Task: estimate the HSE result for the Zr_Si–Zr_Si pair in quartz (silica) [P3₂21] (charge -1, spin 1/2, about C1 symmetry, nucleus: O with 1 Si at 1.59 Å and 1 Zr at 1.97 Å, 4.64 Å from the atom with the most spin) (remark: a lower, rearranged state exists).
Answer: local p-channel spin population (PAW-sphere projection) 0.013 electrons